amorphous InGaZnO4 (cooled at 270 K/ps), metal with a share of the trapped electrons at an O vacancy holding one H (charge -1; with two electrons trapped on metals) / r²SCAN (remark: such values missed their lab check; a learned potential made the glass; most sites may ionize in a larger cell; most sites include a lasting rearrangement of the glass; most sites are probably less stable than at charge +1) / ⁶⁷Zn QCC magnitude (C_Q), avg. of 11 sites where the metal is Zn: 22.7 MHz / minimum magnitude of the ⁶⁷Zn quadrupolar coupling constant C_Q over 11 sites where that atom is Zn: 14.8 MHz / upper end of the range of ⁶⁷Zn C_Q magnitudes across 11 sites occupied by zinc: 43.3 MHz / 1σ dispersion in the magnitude of C_Q (e²qQ/h) for ⁶⁷Zn over 11 zinc sites: 9.0 MHz
amorphous GaZnO_x (Ga/Zn = 5/1), nearest metal to an H on metal at interstitial H (charge -1) / LAK on r2SCAN geometries (remark: such values missed their lab check; a learned potential made the glass; some sites include a lasting rearrangement of the glass; most sites probably have a lower form) / ⁶⁷Zn QCC magnitude (C_Q), avg. of 6 sites where the metal is Zn: 18.1 MHz / minimum magnitude of the ⁶⁷Zn quadrupolar coupling constant C_Q over 6 sites where that atom is Zn: 9.1 MHz / upper end of the range of ⁶⁷Zn C_Q magnitudes across 6 sites occupied by zinc: 26.0 MHz / 1σ dispersion in the magnitude of C_Q (e²qQ/h) for ⁶⁷Zn over 6 zinc sites: 5.8 MHz / magnitude of the ⁷¹Ga quadrupole coupling constant C_Q, averaged over 26 sites where the metal is Ga: 22.3 MHz / minimum magnitude of C_Q(⁷¹Ga) over 26 such Ga sites: 5.0 MHz
amorphous In-Ga-Zn-O (In:Ga:Zn = 2:1:2), nearest metal to an H on metal at interstitial H (charge -1) / r²SCAN (remark: such values missed their lab check; a learned potential made the glass; some sites include a lasting rearrangement of the glass; most sites probably have a lower form) / ⁶⁷Zn QCC magnitude (C_Q), avg. of 16 sites where the metal is Zn: 19.3 MHz / minimum magnitude of the ⁶⁷Zn quadrupolar coupling constant C_Q over 16 sites where that atom is Zn: 5.1 MHz / upper end of the range of ⁶⁷Zn C_Q magnitudes across 16 sites occupied by zinc: 37.5 MHz / 1σ dispersion in the magnitude of C_Q (e²qQ/h) for ⁶⁷Zn over 16 zinc sites: 8.2 MHz / mean abs(C_Q) of ⁶⁷Zn over 12 sites coordinated by 3 O and 1 H: 17.9 MHz / mean abs(C_Q) of ⁶⁷Zn over 4 sites coordinated by 4 O and 1 H: 23.5 MHz
amorphous InZnO_x (In/Zn = 1/3), nearest metal to an H on metal at an O vacancy holding one H (charge -1; with two electrons trapped on metals) / r²SCAN (remark: such values missed their lab check; a learned potential made the glass; most sites may ionize in a larger cell; some sites aren't minima in HSE06; some sites include a lasting rearrangement of the glass; most sites are probably less stable than at charge +1) / ⁶⁷Zn QCC magnitude (C_Q), avg. of 23 sites where the metal is Zn: 20.7 MHz / minimum magnitude of the ⁶⁷Zn quadrupolar coupling constant C_Q over 23 sites where that atom is Zn: 11.4 MHz / upper end of the range of ⁶⁷Zn C_Q magnitudes across 23 sites occupied by zinc: 33.9 MHz / 1σ dispersion in the magnitude of C_Q (e²qQ/h) for ⁶⁷Zn over 23 zinc sites: 5.9 MHz
amorphous In-Ga-Zn oxide (In:Ga:Zn = 1:3:6), metal atom (of those within 4 Å) whose 1s level changes most at interstitial H (charge +1) / LAK on r2SCAN geometries (remark: such values missed their lab check; a learned potential made the glass; some sites aren't minima in HSE06; some sites include a lasting rearrangement of the glass) / site-averaged ⁶⁷Zn quadrupolar coupling magnitude abs(C_Q) over 3 sites bonded to 5 O: 15.5 MHz